DFT results

rVV10 run on O [P42/mnm], at 1.5 GPa finished: me* = 1.37 m_e
rVV10 run on PtSnVSe6 [Cm], magnetic ordering: ferromagnetic finished: net spin moment = 0.1 μB/atom
HSE12s run on MnCdNi2 [I4/mmm] finished: electronic DOS in a window of about ±0.4 eV centered on the Fermi energy = 0.226 states/eV per atom, largest local spin magnetic moment μ_spin = 4.445 Bohr magnetons
DFT-r2SCAN run on NiCuAl2 [P4/mmm], -1% biaxial strain in the (001) plane finished: volume per atom = 12 Å^3/atom
OFR2 run on SrNiS3 [P63/mmc] finished: volume per atom = 20 Å^3/atom
DFT-PBEsol run on FeAs [P63/mmc] (remark: not the ground state) finished: heat of formation = -0.2 eV atom⁻¹ [lab value: FeAs (westerveldite, Pnma): formation enthalpy = -43.51 kJ/mol (298.15 K)]
r2SCAN+D3(BJ) run on PtSnTi2S8 [P2/m], biaxially strained by +0.5% in the (001) plane finished: volume per atom = 20 Å^3/atom
HSE06+D3 run on CSe [Pnma] finished: maximum distance from Se to its first-shell neighbors = 1.659 Å